adsorbate-free wurtzite ZnO(10-10), ligand transfer O* + SiF4 → O-SiF3* + F*, which hands F to a top Zn atom (originally bonded to 3 O), surface area of 1.34 nm² per cell by HSE06-D3(BJ)//r²SCAN+rVV10 (remark: not checked against measurements; a higher saddle may lie on the way; the saddle covers only a later part of the step) => E(TS) − E(adsorbed state) 0.55 eV, transition state energy with respect to the separated reactants -1.37 eV
otherwise clean Ge(111)-2×2 with adatoms, reaction CH3* + H* → CH4(g) (recombinative desorption) at an adatom and the nearest rest atom (Ge-CH3 and Sn-H), 1.66 nm² cell by r²SCAN+rVV10 (remark: this method missed its lab check on barriers) => forward activation energy 2.12 eV, reverse activation barrier measured from the adsorbed final state 2.35 eV
β-Si<sub>3</sub>N<sub>4</sub>(0001) surface with 6.0 OH and 6.0 NH groups per nm², etch step (*N)2(*NH)SiF + HF(g) + NH3(g) → (*N)2SiF2···*NH2 + NH3(g) (HF adding across the Si-N back bond (to *NH), with NH3 as the proton's relay), surface area of 1.50 nm² per cell by RPBE//r²SCAN+rVV10 (remark: r2SCAN+rVV10 missed its lab check on barriers; a lower path may exist; the surface is metastable, as it has a lower form) => E(TS) − E(adsorbed state) 1.94 eV, transition state energy with respect to the separated reactants 1.27 eV, reverse reaction barrier with the products still adsorbed 1.01 eV, overall activation energy with desorption included, taken as the largest climb from any state to a later one 1.94 eV
bare Pt(111), reaction TiCl4 → TiCl3* + Cl* (dissociative adsorption), 1.07 nm² cell by rev-vdW-DF2//r²SCAN+rVV10 (remark: r2SCAN+rVV10 missed its lab check on barriers; its electronic state is in doubt) => barrier height referenced to the adsorbed state 0.28 eV, E<sub>TS</sub> relative to separated reactants -1.10 eV, reverse activation barrier E<sub>a</sub>(rev) 0.21 eV, effective energy barrier (largest climb from any state to any later state on the path) 0.28 eV
F-covered amorphous SiO<sub>2</sub> (4.1 F atoms/nm²), etch step (*O)2SiF2 + CF3(g) → (*O)SiF2(CF3) + *O• (CF3• breaking the Si-O back bond, from the Si side; once the site has reacted with 1 HF), initial bond lengths at one Si site: Si–F 1.56 and 1.57 Å, Si–O 1.60 and 1.60 Å, cell area 1.45 nm² by HSE06-D3(BJ)//r²SCAN+rVV10 with a ωB97M-V cluster correction (remark: r2SCAN+rVV10 missed its lab check on barriers; one patch of a glass that a learned potential made; one site of one small amorphous model; semilocal DFT tends to lower or remove radicals' barriers; the surface is metastable, as it has a lower form) => E(TS) − E(adsorbed state) 2.68 eV, transition state energy with respect to the separated reactants 2.50 eV, barrier height for the reverse reaction 0.26 eV, overall activation barrier (maximum energy increase from any state to a subsequent one) 2.68 eV
otherwise H-covered AlN(0001), reaction N2H4(g) + C2H5* → N2H3* + C2H6(g) (exchange with a surface group; the molecule's H atom bonds to the surface group's C atom, and the rest of the molecule stays on the surface) at a surface Al atom, H on three top atoms in four, a neighbouring Al bears H, 1.00 nm² cell by RPBE//r²SCAN+rVV10 (remark: not checked against measurements; the surface rearranged as it relaxed) => E<sub>act</sub> (adsorbed reactants → TS) 1.60 eV, TS energy relative to isolated reactants -0.01 eV, E(TS) − E(adsorbed products) 2.24 eV
MoS<sub>2</sub> monolayer in which one upper S atom in 16 is vacant, etch step O2(g) → O (on 1 Mo and 1 S) + O (on 3 Mo) (O2 breaking its O-O bond), simulation cell of 1.40 nm² by rev-vdW-DF2//r²SCAN+rVV10 (remark: not checked against measurements; a lower path may exist; a spin crossing wasn't calculated) => E<sub>act</sub> (adsorbed reactants → TS) 0.88 eV, TS energy relative to isolated reactants -1.42 eV, backward barrier 2.48 eV
rebonded SB step model of otherwise clean Si(001)-(2 × 1), reaction PH2* → PH* + H* (decomposition of an adsorbed fragment; the group's H moves to a surface Si atom that is three or more bonds from its site, and its P atom bonds to a surface Si atom that is bonded to its site) at two neighbouring rebonded atoms at a step's foot (Si-PH2 and Si-H), A = 4.73 nm² per surface cell by RPBE//r²SCAN+rVV10 (remark: r2SCAN+rVV10 missed its lab check on barriers; a bare dimer is flat rather than buckled in some state; a spin crossing wasn't calculated; its electronic state is in doubt; the steps were kept buckled, though a level form with spins is lower in some methods) => forward activation energy 1.22 eV, reverse activation barrier E<sub>a</sub>(rev) 1.43 eV
hydroxylated β-Ga2O3(010), with 5.8 terminal OH and 5.8 bridging OH per nm², reaction O-Sn(iPr)(NMe2)2* + H2O → O-Sn(iPr)(NMe2)(OH)* + HNMe2 (co-reactant's ligand exchange; following O-H* + Sn(iPr)(NMe2)3 → O-Sn(iPr)(NMe2)2* + HNMe2; the grafted Sn is bonded to one O and two OH of the surface), 1.37 nm² cell by r²SCAN+rVV10 (remark: this method missed its lab check on barriers; a barrierless path may exist; a higher saddle may lie on the way; the barrier may be largely the molecule's release from another site; the reference surface relaxed to a lower form) => barrier height referenced to the adsorbed state 0.98 eV, E<sub>TS</sub> relative to separated reactants -0.12 eV, reverse activation barrier measured from the adsorbed final state 0.40 eV
hydroxylated anatase TiO2(001), with 4.7 terminal OH per nm², reaction O-Ti(OiPr)3* → O-TiH(OiPr)2* + Me2C=O (β-hydride elimination; following O-H* + Ti(OiPr)4 → O-Ti(OiPr)3* + iPrOH; the grafted Ti is bonded to one O and one OH of the surface), 1.28 nm² cell by ωB97M-V//r²SCAN+rVV10 (remark: not checked against measurements; the saddle may be that of another motion) => forward activation energy 2.09 eV, reverse activation barrier measured from the adsorbed final state 0.26 eV
GaN(10-10) surface passivated with one fluorine atom on every top-layer gallium and one hydrogen atom on every top-layer nitrogen, etch step *GaF + *NH + HF(g) + H2O(g) → *GaF-F + *NH-H + H2O(g) (HF splitting its H-F bond over GaF and NH, with H2O as the proton's relay), simulation cell of 0.99 nm² by RPBE//r²SCAN+rVV10 (remark: not checked against measurements; a higher saddle may lie on the way; the saddle covers only a later part of the step) => E<sub>act</sub> (adsorbed reactants → TS) 2.21 eV, TS energy relative to isolated reactants 1.58 eV, effective barrier (largest energy rise from an earlier to a later state along the pathway, including desorption) 2.21 eV
4H-SiC(000-1) with all other surface sites terminated by H, reaction F* + H* → HF(g) (recombinative desorption) at two neighbouring top atoms (C-F and C-H), in-plane supercell area of 0.98 nm² by HSE06-D3(BJ)//r²SCAN+rVV10 (remark: r2SCAN+rVV10 missed its lab check on barriers; a spin crossing wasn't calculated; its electronic state is in doubt) => activation energy E<sub>a</sub> 3.27 eV, E(TS) − E(adsorbed products) 0.84 eV, effective barrier with desorption included (largest climb from any state to a later one along the reaction path) 3.27 eV
amorphous-phase Na<sub>2</sub>Si<sub>2</sub>O<sub>5</sub>, reaction Si-O + HF → Si-F + H-O of one molecule with one Si-O bond, at one 1.57 Å bond chosen for a low-energy saddle point, where the Si under attack has 4 O neighbours and the leaving O has 1 Si and 3 Na, its other bonds lying at 94°, 99° and 127° to this one by r²SCAN+rVV10 (remark: barely checked against measurements; a learned potential made the glass; other bonds change too; probably about 0.2 eV too low, to judge by coupled cluster on molecules; the search is unsure in glasses with a metal; includes the molecule's move from another atom, where it may react more easily; the attacked bond doesn't fully break; a higher saddle may lie on the way) => activation energy relative to the molecule's lowest-energy state next to the bond 0.07 eV
(01-12) InF<sub>3</sub> surface, ligand transfer F* + AlCl(CH3)2 → Cl* + AlF(CH3)2, which hands Cl to a top In atom (originally bonded to 6 F; already with 1 Cl in place of as many F), surface area of 1.17 nm² per cell by RPBE//r²SCAN+rVV10 (remark: r2SCAN+rVV10 missed its lab check on barriers; a barrierless path may exist; a higher saddle may lie on the way; a lower path may exist; other bonds change too; the barrier may be largely the molecule's release from another site) => E(TS) − E(adsorbed state) 1.89 eV, transition state energy with respect to the separated reactants 0.71 eV, reverse reaction barrier with an intermediate as the initial state 2.07 eV
adsorbate-free GaAs(110) at an in-plane lattice strain of −1.5%, reaction PH3(g) → PH2* + H* (dissociative adsorption; PH2 goes to the Ga atom and H to the As atom) at two bonded surface atoms (bare Ga and bare As), A = 1.31 nm² per surface cell by RPBE//r²SCAN+rVV10 (remark: r2SCAN+rVV10 missed its lab check on barriers) => barrier height referenced to the adsorbed state 1.39 eV, E<sub>TS</sub> relative to separated reactants 1.21 eV, reverse activation barrier E<sub>a</sub>(rev) 1.12 eV
(111) BaF<sub>2</sub> surface, ligand transfer F* + Hacac → acac* + HF, which hands acac to a top Ba atom (originally bonded to 7 F), surface area of 1.48 nm² per cell by rev-vdW-DF2//r²SCAN+rVV10 (remark: r2SCAN+rVV10 missed its lab check on barriers; a lower path may exist) => E(TS) − E(adsorbed state) 0.85 eV, transition state energy with respect to the separated reactants 0.15 eV, reverse reaction barrier with the products still adsorbed 0.48 eV, overall activation energy with desorption included, taken as the largest climb from any state to a later one 1.09 eV
amorphous InGaZnO<sub>4</sub> with 6.9 OH/nm², reaction O-H* + Si2Cl6 → O-Si(SiCl3)Cl2* + HCl (first ligand exchange; SiCl3 = trichlorosilyl), A = 1.16 nm² per surface cell by RPBE//r²SCAN+rVV10 (remark: r2SCAN+rVV10 missed its lab check on barriers; a barrierless path may exist; a higher saddle may lie on the way; a lower path may exist; a more strongly bound state lies off this path; one patch of a glass that a learned potential made) => barrier height referenced to the adsorbed state 0.05 eV
clean (10-10) surface of InN, reaction PH3(g) → PH2* + H* (dissociative adsorption; PH2 goes to the N atom and H to the In atom) at two bonded surface atoms (bare In and bare N), A = 1.61 nm² per surface cell by rev-vdW-DF2//r²SCAN+rVV10 (remark: r2SCAN+rVV10 missed its lab check on barriers) => barrier height referenced to the adsorbed state 0.77 eV, E<sub>TS</sub> relative to separated reactants -0.40 eV, reverse activation barrier E<sub>a</sub>(rev) 1.57 eV
pristine RuO<sub>2</sub>(110) surface, reaction ZnEt2 → ZnEt* + Et* (dissociative adsorption), A = 1.18 nm² per surface cell by rev-vdW-DF2//r²SCAN+rVV10 (remark: r2SCAN+rVV10 missed its lab check on barriers; a lower path may exist; its electronic state is in doubt; r2SCAN+rVV10's magnetism here may be an artefact) => barrier height referenced to the adsorbed state 0.21 eV, E<sub>TS</sub> relative to separated reactants -1.15 eV, reverse activation barrier E<sub>a</sub>(rev) 0.98 eV, effective energy barrier (largest climb from any state to any later state on the path) 0.21 eV
zb-ZnS(110) with 1 ML H<sub>2</sub>S (one per top Zn), a third of the H<sub>2</sub>S dissociated to SH + H, etch step *Zn + *SH + HF(g) + HF(g) → *Zn-F + HF(g) + H2S(g) (HF turning SH into H2S, with a second HF as the proton's relay), surface area of 1.22 nm² per cell by RPBE//r²SCAN+rVV10 (remark: not checked against measurements; a lower path may exist; the reference surface relaxed to a lower form; the saddle covers only part of the step) => E(TS) − E(adsorbed state) 0.90 eV, transition state energy with respect to the separated reactants 0.46 eV
amorphous-phase SnO<sub>2</sub>, reaction Sn-O + H2O → Sn-OH + H-O of one molecule with one Sn-O bond, one scissile bond of 1.93 Å selected for a low-lying transition state, with 5 O around the target Sn and 2 Sn around the leaving O, whose other bond is at 128° to it by r²SCAN on r²SCAN+rVV10 geometries (remark: barely checked against measurements; a learned potential made the glass; probably about 0.2 eV too low, to judge by coupled cluster on molecules; the search is unsure in glasses with a metal; next to no barrier is left with zero-point energy; the attacked bond doesn't fully break) => activation energy relative to the molecule's lowest-energy state next to the bond 0.01 eV
pristine InAs(110) surface, etch step (*As)(*AsH)(*F)InF2 → the surface without it + InF3(g) (InF3 leaving; once the site has reacted with 3 HF), surface area of 1.57 nm² per cell by ωB97M-V//r²SCAN+rVV10 (remark: not checked against measurements; it's only for a move to another site; the saddle may be that of another motion) => barrier height 0.75 eV, reverse reaction barrier with an intermediate as the initial state 0.66 eV, overall activation energy with desorption included, taken as the largest climb from any state to a later one 2.45 eV
monoclinic HfO<sub>2</sub>(-111) bearing 2.3 terminal OH and 2.3 bridging OH per nm² (hydroxylated), reaction OH* + tBuOH → OtBu* + H2O (surface group's replacement), in-plane supercell area of 1.31 nm² by HSE06-D3(BJ)//r²SCAN+rVV10 (remark: not checked against measurements; a lower path may exist; the barrier may be largely the molecule's release from another site) => E<sub>act</sub> (adsorbed reactants → TS) 0.46 eV, TS energy relative to isolated reactants -0.99 eV, E(TS) − E(adsorbed products) 0.04 eV, effective barrier with desorption included (largest climb from any state to a later one along the reaction path) 1.26 eV
LaF3(0001), ligand transfer F* + Al(NMe2)3 → NMe2* + AlF(NMe2)2, which hands NMe2 to a top La atom (originally bonded to 9 F), 1.33 nm² cell by ωB97M-V//r²SCAN+rVV10 (remark: r2SCAN+rVV10 missed its lab check on barriers; a lower path may exist; no saddle was found; the barrier may be largely the molecule's release from another site) => E(TS) − E(adsorbed state) 2.88 eV, overall activation energy with desorption included, taken as the largest climb from any state to a later one 2.88 eV